Calculated properties

Calculations on a Ga atom (bonded to 4 O at 1.83 to 1.87 Å) in amorphous Ga-Zn oxide (Ga:Zn = 2:1) (defect-free, quenched sample 2) with LAK on r2SCAN geometries (remark: such values missed their lab check; a learned potential made the glass) yield a gallium-71 quadrupolar coupling C_Q of 16.1 MHz.
With HSE06 on r2SCAN geometries, we obtain for a Ga atom (bonded to 4 O at 1.82 to 1.88 Å) (the lower in coupling of 2 such) in amorphous InGaZnO4 of low density (5.24 g/cm³) (defect-free, quenched sample 5) (remark: such values missed their lab check; a learned potential made the glass) a gallium-71 quadrupolar coupling C_Q of 12.7 MHz.
With DFT-r2SCAN, we obtain for a Ga atom (bonded to 5 O at 1.86 to 2.09 Å) in In-Ga-Zn oxide (amorphous, 1:2:1 metal atomic ratio) (pristine, quenched model 1) (remark: such values missed their lab check; a learned potential made the glass) a gallium-71 quadrupolar coupling C_Q of 23.3 MHz and a η (EFG) of 0.59.
With DFT-r2SCAN, we obtain for a Ga atom (bonded to 4 O at 1.81 to 1.88 Å) (the lower in coupling of 2 such) in amorphous In-Ga-Zn oxide (In:Ga:Zn = 1:3:2) (defect-free, quenched sample 7) (remark: such values missed their lab check; a learned potential made the glass) a gallium-71 quadrupolar coupling C_Q of -12.5 MHz and a η (EFG) of 0.43.
With DFT-r2SCAN, we obtain for a Ga atom (bonded to 4 O; 2.56 Å from the defect) at an O vacancy holding one H (charge +1; as H on metal; the missing O was bonded to 1 In, 1 Ga and 1 Zn; nearest metals In at 1.8 Å, Zn at 2.5 Å, Ga at 2.6 Å, In at 3.2 Å and Zn at 3.4 Å) in In-Ga-Zn oxide (amorphous, 1:1:4 metal atomic ratio) (remark: such values missed their lab check; a learned potential made the glass) a gallium-71 quadrupolar coupling C_Q of -22.3 MHz and a η (EFG) of 0.72.
Calculations on a Ga atom (bonded to 5 O and 1 H; to 5 O without the defect; 2.06 Å from the defect) at interstitial H (charge -1; as H on metal; nearest metals Ga at 1.6 Å, Ga at 2.1 Å, Ga at 2.8 Å, Ga at 2.8 Å and Ga at 3.5 Å) in Ga$_{2}$O$_{3}$ in the amorphous phase with DFT-r2SCAN (remark: such values missed their lab check; a learned potential made the glass; usually not the lowest form at this charge) yield a gallium-71 quadrupolar coupling C_Q of 9.9 MHz and a η (EFG) of 0.89.
With HSE06 on r2SCAN geometries, we obtain for a Ga atom (bonded to 4 O; 3.58 Å from the defect) at interstitial H (charge -1; as H on metal; nearest metals Ga at 1.6 Å, Ga at 2.4 Å, Zn at 2.4 Å, Zn at 2.9 Å and In at 3.2 Å) in In-Ga-Zn oxide (amorphous, 5:1:6 metal atomic ratio) (remark: such values missed their lab check; a learned potential made the glass; usually not the lowest form at this charge) a gallium-71 quadrupolar coupling C_Q of 15.8 MHz.
With r2SCAN with semicore states, we obtain for a Ga atom (bonded to 4 O at 1.81 to 1.89 Å) (the higher in coupling of 2 such) in In-Ga-Zn oxide (amorphous, 1:1:2 metal atomic ratio) (pristine, quenched model 2) (remark: such values missed their lab check; a learned potential made the glass) a gallium-71 quadrupolar coupling C_Q of -12.2 MHz.
Calculations on a Ga atom (bonded to 4 O; 3.98 Å from the defect) at interstitial H (charge -1; as H on metal; nearest metals Ga at 1.6 Å, In at 1.9 Å, Ga at 2.7 Å, In at 2.9 Å and Ga at 3.0 Å) in amorphous In-Ga oxide (In:Ga = 1:1) with HSE06 on r2SCAN geometries (remark: such values missed their lab check; a learned potential made the glass; usually not the lowest form at this charge) yield a gallium-71 quadrupolar coupling C_Q of 14.7 MHz.
With r2SCAN with semicore states, we obtain for a Ga atom (bonded to 5 O at 1.90 to 1.97 Å) in In-Ga-Zn oxide (amorphous, 2:2:1 metal atomic ratio) (pristine, quenched model 3) (remark: such values missed their lab check; a learned potential made the glass) a gallium-71 quadrupolar coupling C_Q of 14.9 MHz.
Calculations on a Ga atom (bonded to 6 O; 3.88 Å from the defect) at an O vacancy (charge +2; the missing O was bonded to 2 Ga and 1 Zn; nearest metals Zn at 2.0 Å, Ga at 2.2 Å, Ga at 2.3 Å, Ga at 2.5 Å and Ga at 3.3 Å) in In-Ga-Zn oxide (amorphous, 2:1:1 metal atomic ratio) with DFT-r2SCAN (remark: such values missed their lab check; a learned potential made the glass) yield a gallium-71 quadrupolar coupling C_Q of -25.2 MHz and a η (EFG) of 0.56.
Calculations on a Ga atom (bonded to 5 O; 3.11 Å from the defect) at an O vacancy holding one H (charge +1; as H on metal; the missing O was bonded to 3 In and 1 Ga; nearest metals Ga at 1.7 Å, In at 2.2 Å, In at 2.5 Å, Ga at 3.3 Å and In at 3.4 Å) in amorphous In-Ga oxide (In:Ga = 3:1) with LAK on r2SCAN geometries (remark: such values missed their lab check; a learned potential made the glass; the sign means little, as η is near 1) yield a gallium-71 quadrupolar coupling C_Q of -13.0 MHz.
Calculations on a Ga atom (bonded to 4 O at 1.81 to 1.87 Å) in a-GaZnO (Ga:Zn = 1:1) (pristine, quenched model 2) with LAK on r2SCAN geometries (remark: such values missed their lab check; a learned potential made the glass) yield a gallium-71 quadrupolar coupling C_Q of 22.2 MHz.